HfPd6Zn in P4/mmm, +1.5% biaxial strain in the (001) plane; DFT-HSE06; electronic density of states near the Fermi level (within about 0.2 eV): 0.472 states/eV per atom; strain-induced change in total energy: 3.223 meV per atom; avg. in-plane stress (+ = tension): 2.341 GPa